First-principles data

We ran PBEsol on the band of the symmetric C-H stretch of CH2 bonded to C and Ir (one mode per cell) at the reacting site after the step Pt(MeCp)Me3 → C9H15Pt* + H* (Pt(MeCp)Me3 dissociates at a C-H bond of the ring's methyl) on bare Ir(111) (1.0 nm² cell) (remark: not checked against measurements; the product may have lower forms) and found that its IIR per cell (E ⊥ surface) is 0.7 km/mol.
We ran r²SCAN+rVV10 on the reaction Al-O + NH3 → Al-NH2 + H-O of one molecule with one Al-O bond in non-crystalline Al3O3N (at one 1.98 Å bond picked for a low transition state, with the attacked Al bonded to 4 O and 1 N, and the leaving O to 3 Al at angles of 89° and 138° to the bond, with the molecule beside it, before it reacts) (remark: a learned potential made the glass; other bonds change too) and found that its attacked-Al Bader charge is 2.48 e, its QTAIM charge of the leaving O atom is -1.67 e, its Bader charge on the N atom of the molecule is -1.50 e and its net Bader charge on the transferring H is 0.43 e.
We ran HSE06-D3(BJ) on r²SCAN+rVV10 geometries on a bilayer of GaSe-type Ga2SeTe (Te-Ga-Ga-Se from the bottom) on SnSe2 in AbC AbbA stacking (anion positions in capital letters, lowest plane first, strained to remove the lattice mismatch) (remark: not checked against measurements) and found that its electrostatic potential difference (vacuum above minus vacuum below) is -209.0 mV.
We ran r²SCAN ΔSCF on r²SCAN+rVV10 geometries on a surface O atom (bonded to H and 2 Hf; donating an H bond to O; 0.2 Å above the adsorbate-free surface's top heavy atom) beside reacted H2O (split into OH (on Hf) and H (on O)) on pristine am-HfO2 surface (at a coverage of 0.84/nm²) (remark: its lab check passed, but had no case like this; one small patch, and a learned potential made the glass; other products may be lower) and found that its O 1s core-level binding energy (CLBE, from the surface's pre-adsorption vacuum level, aligned to one measured peak) is 537.00 eV, its O 1s BE shift from the substrate signal is 1.39 eV, its O 1s XPS shift due to initial-state effects, measured from the substrate's own peak is 0.52 eV and its screening component of the substrate-referenced oxygen 1s binding-energy shift is 0.87 eV.
We ran ωB97X-D3(BJ) on the gas-phase protonolysis TS for SiHCl3 + CH3CH2OH → SiCl3OCH2CH3 + H2 (on the singlet potential energy surface) and found that its length of the breaking Si–H bond is 1.69 Å, its Mayer bond order for the Si-H bond being cleaved is 0.57, its length of the breaking H–O bond is 1.15 Å, its Mayer bond order for the H-O bond being cleaved is 0.46, its length of the forming Si–O bond is 1.77 Å and its BO_Mayer(Si–O) of the forming bond is 0.82.
We ran rev-vdW-DF2//r²SCAN+rVV10 on the reaction N-H* + Al(iBu)3 → N-Al(iBu)2* + isobutane (first ligand exchange) on β-Si3N4(0001) surface with 6.0 NH2/nm² and 6.0 NH/nm² (simulation cell of area 1.50 nm²) (remark: r2SCAN+rVV10 missed its lab check on barriers) and found that its barrier height ΔE‡ referenced to the adsorbed reactant state is 1.23 eV, its relative energy of the TS (separated reactants = 0) is -0.36 eV, its transition-state energy relative to the adsorbed products is 1.38 eV and its overall barrier for reaction and desorption, taken as the largest uphill energy difference from any earlier to any later state is 1.23 eV.
When a boron–phosphorus defect pair (B_{Si}–P_{Si}) in sinoite (disilicon dinitride oxide) (charge +1, spin 1/2, about C1 symmetry, nucleus: Si with 1 O at 1.61 Å and 3 N at 1.70 to 1.82 Å, 1.82 Å from the atom with the most spin) is calculated with r²SCAN on HSE06 geometries (remark: not fully relaxed), the local spin population from Voronoi analysis is -0.008 electrons.
When the reaction SiH4* → SiH3* + H* on Si-terminated Mo3Si(110) precovered with 3.7 N(CH3)2 per nm² (1.35 nm² cell) is calculated with harmonic transition-state theory on rev-vdW-DF2 (remark: this method missed its lab check on clean surfaces' barriers; the layer rearranges into a higher form than its reference, and a lower one may exist; the search may have missed a lower arrangement of the layer), the log₁₀ of the forward rate constant kf (s⁻¹) at 200 °C is 10.1, the log₁₀ of the forward rate constant kf (s⁻¹) at 300 °C is 10.7, the log₁₀ of the forward rate constant kf (s⁻¹) at 400 °C is 11.1, the log10 kb (s⁻¹ per site, unit coverages) at 300 °C is 13.1 and the log10 of the reactive uptake coefficient at 300 °C, excluding site blocking by the layer is 0.0.
When a free-standing ZrO2 slab (parent phase: polar orthorhombic Pca21, orientation: (100), cation layers: 6) (polarization along c, 1×2 in-plane cell, no adsorbates, 1 Hf-for-Zr substitutions per 51 Å² cell, dopants one cation layer below the surface) is calculated with PBEsol on r²SCAN+rVV10 geometries (remark: the same calculation in r2SCAN+rVV10 missed its lab check; the doped film is only metastable; the doped film is only metastable with the dopants in the middle), the segregation energy from the film's middle (negative if favorable) is 0.013 eV per Hf.
We ran HSE06 on a manganese-on-indium substitution (Mn_{In}) in indium phosphide (charge -1, spin 5/2, about Td symmetry, nucleus: P with 4 In at 2.56 Å, 10.55 Å from the atom with the most spin, mean of 12 alike) (remark: the isotropic part lacks core polarization) and found that its ³¹P isotropic hyperfine interaction a_iso is 0.61 MHz and its anisotropic part of the ³¹P hyperfine tensor, (A∥ − a_iso)/2 is 0.06 MHz.
We ran r2SCAN on a V_O–H complex near the Si(001)/HfO2 interface (depth 1.1 Å into a-HfO2 above interface 1, the upper Si(001) face) (remark: one site in one model; not checked against measurements) and found that its ΔE_pass (molecular H2 reference, EF at Si midgap, negative if exothermic) is -0.20 eV.
We ran r2SCAN on an ordered alloy formed by replacing 1 out of every 16 Mo atoms with Re in molybdenum (space group Im-3m, #229) (Mo15Re (Pm-3m), neutral cell, [100] uniaxial tension with lateral and shear stresses relaxed) and found that its tensile stress (true) at 13.8% extension is 30.1 GPa and its tensile stress (true) at 15% extension is 28.7 GPa.